AlMe2(OiPr) adsorbed on Si(100)-(2×1), with one H on each dimer atom, molecularly adsorbed at 0.85 per nm²
functional: RPBE-D3//r2SCAN+rVV10
remark: not checked against measurements; counts from the monomer, though the vapour can be largely dimers; at best metastable, as a reacted form is lower in r2SCAN+rVV10
adsorption energy, defined as E(adsorbate/surface) − E(surface) − E(free adsorbate): -0.49 eV

iPrOH adsorbed on amorphous SiO2 with 4.1 OH per nm², molecularly adsorbed at 0.69 per nm²
functional: HSE06-D3//r2SCAN+rVV10
remark: the same calculation in r2SCAN+rVV10 missed its lab check; one small patch, and a learned potential made the glass; the surface is metastable, as it has a lower form
adsorption energy, defined as E(adsorbate/surface) − E(surface) − E(free adsorbate): -1.11 eV

cyclo[CH(SiCl3)CHCHCHCH] adsorbed on Si-terminated hexagonal MoSi2(10-11)
functional: RPBE//rev-vdW-DF2
remark: the same calculation in rev-vdW-DF2 missed its lab check
energy of adsorption (negative = exothermic): -0.22 eV
ΔEf [HCl(g)/SiH4(g)/CH4(g)/H2(g) reference]: 4.29 eV

(3-aminopropyl)triethoxysilane adsorbed on hydroxylated anatase TiO2(001), with 4.7 terminal OH per nm², molecularly adsorbed at 0.78 per nm²
functional: ωB97M-V//r2SCAN+rVV10
remark: not checked against measurements; the real surface's reconstruction is left out
adsorption energy, defined as E(adsorbate/surface) − E(surface) − E(free adsorbate): -1.91 eV

HF adsorbed on InP(100)-(2×2), ending in P dimers with one H each, coverage 0.72 per nm², intact
functional: ωB97M-V//r2SCAN+rVV10
remark: not checked against measurements
adsorption energy, defined as E(adsorbate/surface) − E(surface) − E(free adsorbate): -0.34 eV

atomic H adsorbed on 4H-SiC(0001), with one OH on each top Si atom, coverage 1.02 per nm²
functional: ωB97M-V//r2SCAN+rVV10
remark: not checked against measurements; an idealized termination
adsorption energy, defined as E(adsorbate/surface) − E(surface) − E(free adsorbate): 0.03 eV
E_ads (vs. ½ H2): 2.38 eV

RuO4 precursor or reactant on a fluorinated α-Al2O3(0001) surface with 15.3 bridging fluorine atoms per nm², molecularly adsorbed at 0.73 per nm²
functional: ωB97M-V//r2SCAN+rVV10
remark: not checked against measurements
adsorption energy, defined as E(adsorbate/surface) − E(surface) − E(free adsorbate): -0.31 eV

adsorbed CH3CCC(CH3)O on Al/Ni-terminated NiAl(110)
functional: optB88-vdW//rev-vdW-DF2
remark: the same calculation in rev-vdW-DF2 missed its lab check
energy of adsorption (negative = exothermic): -2.63 eV
ΔEf (vs. CH4(g), H2O(g), H2(g)): 4.71 eV

CH3C(CH2)CH3(ads) on Ru(0001)
functional: RPBE//rev-vdW-DF2
remark: the same calculation in rev-vdW-DF2 missed its lab check
energy of adsorption (negative = exothermic): -0.14 eV
E_form using CH4 gas and H2 gas as references: 3.53 eV

Zr(NMe2)4 adsorbed on bare Mo(110), molecularly adsorbed at 0.89 per nm²
functional: vdW-DF2
remark: the same calculation in r2SCAN+rVV10 missed its lab check
adsorption energy, defined as E(adsorbate/surface) − E(surface) − E(free adsorbate): -1.92 eV

SiHMe3 adsorbed on β-Si3N4(0001) with 6.0 OH and 6.0 NH per nm², molecularly adsorbed at 0.67 per nm²
functional: RPBE-D3//r2SCAN+rVV10
remark: not checked against measurements; the surface is metastable, as it has a lower form
adsorption energy, defined as E(adsorbate/surface) − E(surface) − E(free adsorbate): -0.56 eV

MeNH2 adsorbed on bare Ge(100), with buckled dimers (p(2×2)), molecularly adsorbed at 0.78 per nm²
functional: RPA@PBEsol//r2SCAN+rVV10
remark: this method missed its lab check
adsorption energy, defined as E(adsorbate/surface) − E(surface) − E(free adsorbate): -1.33 eV

H2O adsorbed on the Al-terminated RuAl(100) surface
functional: optB88-vdW//rev-vdW-DF2
remark: the same calculation in rev-vdW-DF2 missed its lab check
energy of adsorption (negative = exothermic): -0.60 eV

HfCl4 on Si0.5Ge0.5(100) with mixed Si–Ge dimers, OH on the Si end and H on the Ge end, on alternate sides of the row, molecularly adsorbed at 0.82 per nm²
functional: RPA+rSE@PBEsol//r2SCAN+rVV10
remark: not checked against measurements; one random arrangement of the alloy
adsorption energy, defined as E(adsorbate/surface) − E(surface) − E(free adsorbate): -1.32 eV

CH3CHO adsorbed on Al/Co-terminated CoAl(110)
functional: optB88-vdW//rev-vdW-DF2
remark: the same calculation in rev-vdW-DF2 missed its lab check
energy of adsorption (negative = exothermic): -1.44 eV
ΔEf (vs. CH4(g), H2O(g), H2(g)): 1.05 eV

AlH3(ads) on Cu(111)
functional: r2SCAN+rVV10//rev-vdW-DF2
remark: the same calculation in rev-vdW-DF2 missed its lab check; some starts fell apart, so it may be short-lived
energy of adsorption (negative = exothermic): -2.26 eV
E_f relative to Al(s) and H2(g): -0.71 eV

tBuNH2 adsorbed on hydroxylated monoclinic HfO2(-111), with 2.3 terminal OH and 2.3 bridging OH per nm², molecularly adsorbed at 0.76 per nm²
functional: RPBE-D3//r2SCAN+rVV10
remark: not checked against measurements
adsorption energy, defined as E(adsorbate/surface) − E(surface) − E(free adsorbate): -1.40 eV

HfCl4/diamond(111) with 1 ML of H atop the surface C atoms, molecularly adsorbed at 1.14 per nm²
functional: RPA@PBEsol//r2SCAN+rVV10
remark: not checked against measurements
adsorption energy, defined as E(adsorbate/surface) − E(surface) − E(free adsorbate): -0.30 eV

iPrOH adsorbed on hydroxylated hexagonal La2O3(0001), with 10.0 OH per nm², coverage 0.83 per nm², intact
functional: RPBE-D3//r2SCAN+rVV10
remark: not checked against measurements; one of several forms of this termination; the surface is metastable, as it has a lower form
adsorption energy, defined as E(adsorbate/surface) − E(surface) − E(free adsorbate): -0.98 eV

acetic acid adsorbed on a free monolayer of h-BN, molecularly adsorbed at 0.74 per nm²
functional: ωB97M-V//r2SCAN+rVV10
remark: not checked against measurements
adsorption energy, defined as E(adsorbate/surface) − E(surface) − E(free adsorbate): -0.35 eV

BuSH adsorbed on bare β-Mo2N(001), molecularly adsorbed at 0.69 per nm²
functional: r2SCAN+rVV10
remark: this method missed its lab check; the surface is metastable, as it has a lower form; at best metastable, as a reacted form is lower in r2SCAN+rVV10
adsorption energy, defined as E(adsorbate/surface) − E(surface) − E(free adsorbate): -1.63 eV

WO2Br(ads) on W(110)
functional: RPBE//rev-vdW-DF2
remark: the same calculation in rev-vdW-DF2 missed its lab check
energy of adsorption (negative = exothermic): -3.95 eV
reaction energy to form it from solid tungsten and gaseous HBr, H2O and H2: -2.66 eV

HCl on a fluorinated bixbyite Y2O3(111) slab with 3.1 F in bridging sites per nm², molecularly adsorbed at 0.52 per nm²
functional: ωB97M-V//r2SCAN+rVV10
remark: not checked against measurements; at best metastable, as a reacted form is lower in r2SCAN+rVV10
adsorption energy, defined as E(adsorbate/surface) − E(surface) − E(free adsorbate): -0.40 eV

ZnEt2 adsorbed on bare amorphous InGaZnO4, coverage 0.86 per nm², intact
functional: HSE06-D3//r2SCAN+rVV10
remark: not checked against measurements; one small patch, and a learned potential made the glass; at best metastable, as a reacted form is lower in r2SCAN+rVV10
adsorption energy, defined as E(adsorbate/surface) − E(surface) − E(free adsorbate): -1.66 eV